Simulation summary

1. InGaZnO4 with an amorphous structure, O atom (neighbours Zn at 1.94 Å (which has 4 O), Zn at 2.00 Å (5 O), Zn at 2.03 Å (5 O), In at 2.29 Å (6 O); 3.51 Å from the defect) at an O vacancy holding one H (charge -1; as H on metal; the missing O was bonded to 1 In, 1 Ga and 1 Zn; nearest metals Ga at 1.8 Å, Zn at 2.1 Å, In at 2.6 Å, Zn at 2.7 Å and Zn at 3.3 Å): r²SCAN (remark: such values missed their lab check; a learned potential made the glass; it may ionize in a larger cell; metals trap two of the electrons, and in HSE06 such forms are almost never as stable as charge +1; includes a lasting rearrangement of the glass) ¹⁷O quadrupolar coupling constant C_Q 3.00 MHz, quadrupole asymmetry parameter η 0.09